Compound  Symmetry  System  Theory  Remark  Result
amorphous InGaZnO_x (In/Ga/Zn molar ratio 3/1/2)  -  H atom (of a hydroxyl; nearest O at 1.005 and 1.62 Å; its O has In at 2.08 Å (which has 6 O), In at 2.13 Å (6 O), Zn at 2.15 Å (5 O)) at interstitial H (charge +1; as a hydroxyl; nearest metals In at 2.5 Å, Ga at 2.5 Å, In at 2.6 Å, In at 2.7 Å and Zn at 2.8 Å)  HSE06 on r2SCAN geometries  such values missed their lab check, which had only other elements; a learned potential made the glass  ²H quadrupole coupling constant C_Q 0.180 MHz; quadrupolar asymmetry parameter η_Q 0.03
reaction Ti(CH3CH(CH2)O)* → Ti* + CH3CH(CH2)O* on C54-TiSi2(131)  -  -  non-spin-polarized r2SCAN+rVV10//rev-vdW-DF2  the same calculation in rev-vdW-DF2 missed its lab check; these minima needn't be the lowest  E_a (forward, from the last local minimum before the TS) 0.509 eV; transition-state energy relative to the local minimum just after it on the reaction path 0.419 eV
the reaction NH2N* → NH2* + N* on Ir(100)  -  -  rev-vdW-DF2  not checked against measurements  reaction energy E_rxn, non-interacting separate adsorbates -1.18 eV
aqueous silicon–hydrogen bond oxidation in the Si(SiH3)(OH)2–H cluster model of Si with H2SO5 as the oxidizer  -  3 extra explicit H2O, preassociated etchant at 1 mol/L, multistep oxidation  PBE0-D3(BJ)/SMD//B3LYP-D4  this method missed its lab check; the change with temperature is unreliable  common logarithm of the transition-state theory (TST) rate per bond per second with 1 molar pre-associated etchant at 80 °C 0.4; common logarithm of the transition-state theory (TST) rate per bond per second with 1 molar pre-associated etchant at 130 °C 0.8
CH3 on the Si-terminated tetragonal WSi2(112) surface at an initial Br coverage of 6.4 atoms/nm²  -  cell cross-section 1.24 nm^2  optB88-vdW//rev-vdW-DF2  the same calculation in rev-vdW-DF2 missed its lab check on clean surfaces; the surface itself rearranges; the layer rearranges into a higher form than its reference, and a lower one may exist; the layer has a lower arrangement that the search missed  E_ad (negative = bound) -2.03 eV; adsorption energy penalty vs. the clean surface (positive = weaker binding) 0.85 eV
hydroxylated α-Al2O3(0001) with 15.3 bridging OH/nm²  -  reaction O-H* + O-SiH3* → (O)2SiH2* + H2 (later ligand exchange; following O-H* + SiH3(NiPr2) → O-SiH3* + HNiPr2; the grafted Si is bonded to one O of the surface), periodic surface cell, 1.37 nm²  RPBE//r2SCAN+rVV10  not checked against measurements  reaction energy to the separated products at the best site found -0.41 eV
MnCl2(10-14)  -  reaction Mn* + 2 Cl* + N2H4(g) → Mn vacancy + MnCl2(N2H4)(g) at a top Mn atom (originally bonded to 5 Cl), 1.58 nm² cell  RPBE//r2SCAN+rVV10  not checked against measurements  overall ΔE per removed atom 0.28 eV
HfZrO4  Pc  N on O's site next to N on O's site, polar orthorhombic phase, Hf and Zr in alternate (001) planes, charge +3, spin 1/2, on the O site with 2 Hf and 1 Zr at a mean 2.11 Å and the O site with 2 Hf and 2 Zr at a mean 2.19 Å, about C1 symmetry, nucleus: Zr with 5 O at 1.97 to 2.20 Å and 2 N at 2.26 to 2.42 Å, 2.42 Å from the atom with the most spin  DD-PBE0 on HSE06 geometries  -  quadrupolar coupling constant of ⁹¹Zr -57.8 MHz; net unpaired spin inside the atomic Voronoi polyhedron 0.060 electrons
dissociation of adsorbed CH3CH2I into adsorbed CH3CHI and H on PF3-precovered Mo(110) (3.6 PF3 per nm²)  -  cell cross-section 1.12 nm^2  rev-vdW-DF2  not checked against measurements  reaction energy E_rxn, non-interacting separate adsorbates 1.71 eV
dissociation of adsorbed ZrF into adsorbed Zr and F on the Al-terminated (110) surface of D0₂₃-type ZrAl3  -  -  rev-vdW-DF2  -  transition-state Zr–F bond length for the bond being broken 4.03 angstrom; magnitude of the imaginary frequency at the transition state in the rigid-slab approximation 56 cm-1; q_Bader(ads) at the TS -0.36 e; ZPE difference between transition state and initial state -0.01 eV
amorphous InGaZnO_x (In/Ga/Zn molar ratio 1/4/1)  -  O atom (neighbours Ga at 1.90 Å (which has 4 O), Ga at 1.91 Å (3 O), In at 2.08 Å (4 O); 2.65 Å from the defect) at an O vacancy holding one H (charge 0; as H on metal; the missing O was bonded to 3 Ga; nearest metals Ga at 1.8 Å, Ga at 2.1 Å, Ga at 2.3 Å, Zn at 2.8 Å and Ga at 3.1 Å)  HSE06 on r2SCAN geometries  a learned potential made the glass; this form is never the stable one in HSE06  l = 0 component of the spin population in the atom's PAW augmentation sphere 0.007 electrons; p-orbital spin population in the atom's PAW sphere 0.039 electrons
Si40O70 model of amorphous SiOₓ with x = 1.75  -  one He atom, at one cell's bottleneck, in a ring of 10 Si and 9 O atoms, centred 2.19 Å from the nearest atom of the undisturbed glass, closest contact He to O 2.36 Å, at the transition state  r2SCAN+rVV10  the glass is a bond-switching model  net charge on the He atom by Bader partitioning -0.02 e; greatest distance moved by any atom of the glass 0.22 angstrom; E_strain (glass) 0.06 eV
interstitial La in amorphous Al3O3N  -  cell average, taking the minimum-energy configuration from each cell  HSE06 on r2SCAN geometries  not checked against measurements; a learned potential made the glass  (+1/+3) thermodynamic transition level above the valence band edge 3.24 eV
α-cristobalite SiO2(101) with 4.9 single silanols per nm²  -  etch step (*CH2)SiF(CH3)2 + HF(g) + NH3(g) → *CH3 + NH3(g) + SiF2(CH3)2(g) (HF breaking the last Si-C back bond, with NH3 as the proton's relay), 1.63 nm² cell  HSE06-D3(BJ)//r2SCAN+rVV10 with a CCSD(T) cluster correction  r2SCAN+rVV10 missed its lab check on barriers; a higher saddle may lie on the way  barrier height ΔE‡ above the adsorbed pre-reaction complex 1.67 eV; saddle-point energy relative to the separated-reactant asymptote 0.33 eV; transition-state energy relative to the adsorbed products 2.51 eV; overall reaction barrier, taken as the greatest climb from any state to a later one on the energy profile including desorption 1.67 eV
bilayer of BiTeBr (Te-Bi-Br from the bottom) in AbC BaC stacking  -  stacking sequence read from the bottom up, capital letters denote anions  DFT (LDA)  not checked against measurements  stacking energy with respect to AbC AcB -7.82 meV per unit cell; distance from the top atomic plane of the lower layer to the bottom atomic plane of the upper layer 2.873 angstrom; electrostatic potential step Δφ across the slab (vacuum above minus below) -1358.6 mV; interlayer shear phonon frequency with the layers treated as rigid 14.5 cm-1; out-of-plane rigid-layer mode frequency 24.4 cm-1
HCOOH adsorbed on Ge(100)-(2×1), with one OH and one H on each dimer, and every OH on the same side of the row  -  coverage 0.78 per nm², intact  ωB97M-V//r2SCAN+rVV10  not checked against measurements  energy of adsorption, negative when adsorption is favorable -0.80 eV